{"formula": "NiMnSe₂", "sg": "P4/mmm", "xc": "r2SCAN+rVV10", "absorption of a small sphere in water (400 to 700 nm) [μm²/μm³]": 13, "absorption of a small sphere in water (700 to 1350 nm) [μm²/μm³]": 3.0}
{"formula": "La₃TiSe₆", "sg": "Cmc2₁", "xc": "r2SCAN+rVV10", "site moments (Ti) [μB]": 0.76}